Simulation summary

| crystal | symmetry | system | method | result |
|---|---|---|---|---|
| Ti4GaC2 | Cmcm | (010) surface, ending in 2 Ti over Ti and, on the other side, ending in Ti over Ga | r²SCAN | avg. surface energy γ$_{s}$ 2.98 J/m2; tensile surface stress averaged over both faces and all in-plane directions 0.1 N/m |
| La4 O9 Sr3(201) surface | Cc, #9 | La-terminated, with 2 O and LaO beneath and, on the other side, SrO-terminated, with Sr beneath | r²SCAN | avg. surface energy γ$_{s}$ 0.94 J/m2; offset of the empty surface band minimum below the bulk CBM 2.00 eV; tensile surface stress averaged over both faces and all in-plane directions 0.9 N/m |
| EuCdSn | P63mc | (10-11) surface, ending in Cd over Sn and, on the other side, ending in Eu over Cd | r²SCAN | avg. surface energy γ$_{s}$ 0.86 J/m2; tensile surface stress averaged over both faces and all in-plane directions 0.7 N/m |
| Sc3Mg2 | P4/mmm | (100) surface, ending in 5 Sc over ScMg4 and, on the other side, ending in ScMg4 over 5 Sc | r²SCAN | avg. surface energy γ$_{s}$ 1.15 J/m2; tensile surface stress averaged over both faces and all in-plane directions 1.5 N/m |
| Nb3VO8 | Cm | (100) surface, ending in O over Nb | r²SCAN | avg. surface energy γ$_{s}$ 1.09 J/m2; tensile surface stress averaged over both faces and all in-plane directions -1.0 N/m |
| Fe7Ir | P4/mmm | (101) surface, ending in half a plane of Fe over 2 Fe and FeIr | r²SCAN | avg. surface energy γ$_{s}$ 2.67 J/m2; tensile surface stress averaged over both faces and all in-plane directions 0.5 N/m |
| Ag2 Be1 S4 Si1(001) surface | I$\bar{4}$, #82 | terminated by half a plane of AgBe, with 2 S beneath | r²SCAN | avg. surface energy γ$_{s}$ 0.62 J/m2; energy of occupied surface states above the valence band maximum 0.56 eV; tensile surface stress averaged over both faces and all in-plane directions -0.5 N/m |
| Cd2SnGeAs4 | I-4 | (101) surface, ending in As over Sn and, on the other side, ending in Cd over As and Cd | r2SCAN+rVV10 | avg. surface energy γ$_{s}$ 0.86 J/m2; tensile surface stress averaged over both faces and all in-plane directions 0.1 N/m |
| Cu1 Ga1 S1 Se1(110) surface | Cc, #9 | Cu-terminated, with Se and Cu beneath and, on the other side, Se-terminated, with Ga beneath | r²SCAN | avg. surface energy γ$_{s}$ 0.50 J/m2; tensile surface stress averaged over both faces and all in-plane directions 0.2 N/m |
| Ni3 Pd1 Si4(100) surface | P2$_{1}$/m, #11 | Si-terminated, with Ni$_{2}$Pd (out of Ni$_{2}$Pd$_{2}$) and Si beneath and, on the other side, terminated by Pd (out of Ni$_{2}$Pd$_{2}$), with Si beneath | r²SCAN | avg. surface energy γ$_{s}$ 2.10 J/m2; tensile surface stress averaged over both faces and all in-plane directions 2.3 N/m |
| Au1 S4 V2(031) surface | Imm2, #44 | S-terminated, with Au, S and V beneath and, on the other side, V-terminated, with S and S beneath | r²SCAN | avg. surface energy γ$_{s}$ 0.84 J/m2; tensile surface stress averaged over both faces and all in-plane directions 0.3 N/m |
| Cu3 O12 Pr1 Ru4(110) surface | Im$\bar{3}$, #204 | terminated by half a plane of O, with 2 O and O beneath and, on the other side, terminated by half a plane of O, with O beneath | r²SCAN | avg. surface energy γ$_{s}$ 1.56 J/m2; tensile surface stress averaged over both faces and all in-plane directions 1.7 N/m |
| S2 Sc4 Si1(001) surface | Cmcm, #63 | Sc-terminated, with S, Sc and S beneath and, on the other side, ScSi-terminated, with Sc beneath | r²SCAN | avg. surface energy γ$_{s}$ 1.39 J/m2; tensile surface stress averaged over both faces and all in-plane directions 0.4 N/m |
| Al8 Au4 Si1 Sr1(103) surface | P4mm, #99 | Al-terminated, with Al and Si beneath and, on the other side, Al-terminated, with Al and Au beneath | r²SCAN | avg. surface energy γ$_{s}$ 1.10 J/m2; tensile surface stress averaged over both faces and all in-plane directions 0.0 N/m |
| Au4 Hf1 Zn1(001) surface | C2/m, #12 | Zn-terminated, with Au beneath and, on the other side, Au-terminated, with Au and Hf beneath | r²SCAN | avg. surface energy γ$_{s}$ 1.12 J/m2; tensile surface stress averaged over both faces and all in-plane directions 0.7 N/m |
| mooihoekite (Cu$_{9}$Fe$_{9}$S$_{16}$) | - | (001) surface, terminated by Cu$_{3}$Fe (out of Cu$_{5}$Fe$_{3}$), with 8 S beneath and, on the other side, terminated by Cu$_{2}$Fe$_{2}$ (out of Cu$_{5}$Fe$_{3}$), with 8 S beneath | r²SCAN | avg. surface energy γ$_{s}$ 0.59 J/m2; tensile surface stress averaged over both faces and all in-plane directions -0.4 N/m |
| Sc3ZnAl3Ge2 | P-62m | (0001) surface, ending in Al3Ge2 over Sc3Zn and, on the other side, ending in Sc3Zn over Al3Ge2 | r²SCAN | avg. surface energy γ$_{s}$ 1.65 J/m2; tensile surface stress averaged over both faces and all in-plane directions 2.6 N/m |
| Al1 Co1 Fe14(111) surface | Cmmm, #65 | Fe$_{7}$Al-terminated, with Fe$_{7}$Co beneath and, on the other side, Fe$_{7}$Co-terminated, with Fe$_{7}$Al beneath | r²SCAN | avg. surface energy γ$_{s}$ 2.48 J/m2; tensile surface stress averaged over both faces and all in-plane directions 1.7 N/m |
| P4 Ti7(001) surface | C2/m, #12 | Ti-terminated, with Ti and P beneath and, on the other side, Ti-terminated, with TiP beneath | r²SCAN | avg. surface energy γ$_{s}$ 1.93 J/m2; tensile surface stress averaged over both faces and all in-plane directions 2.5 N/m |
| (211) CeRu4P12 surface | Im-3, No. 204 | top layer a half-occupied layer of P, then P and CeRu2 and, on the other side, top layer a half-occupied layer of P, then P, P, P and Ru2P2 | r²SCAN | avg. surface energy γ$_{s}$ 1.81 J/m2; tensile surface stress averaged over both faces and all in-plane directions 0.1 N/m |
| Pd1 S4 U2(011) surface | Fdd2, #43 | S-terminated, with Pd beneath and, on the other side, S-terminated, with S and U beneath | r²SCAN | avg. surface energy γ$_{s}$ 0.56 J/m2; tensile surface stress averaged over both faces and all in-plane directions 1.8 N/m |
| As1 Cd1 Ge1 P1 Sn1(010) surface | P1, #1 | Ge-terminated, with SnP beneath and, on the other side, Cd-terminated, with As beneath | r²SCAN | avg. surface energy γ$_{s}$ 0.68 J/m2; tensile surface stress averaged over both faces and all in-plane directions -0.1 N/m |
| P6 Pd20 Y3(100) surface | Fm$\bar{3}$m, #225 | terminated by 4 Pd, with 4 Pd and P beneath and, on the other side, YPd$_{4}$P$_{4}$-terminated, with 4 Pd beneath | r²SCAN | avg. surface energy γ$_{s}$ 1.44 J/m2; tensile surface stress averaged over both faces and all in-plane directions 1.7 N/m |
| Mn3Nb(PO4)6 | R3 | (0001) surface, ending in Mn over 3 O, 3 O, 3 P, 3 O and MnO3 and, on the other side, ending in Mn over 3 O, 3 O, 3 P, 3 O and Nb | r²SCAN | avg. surface energy γ$_{s}$ 1.30 J/m2; tensile surface stress averaged over both faces and all in-plane directions -1.0 N/m |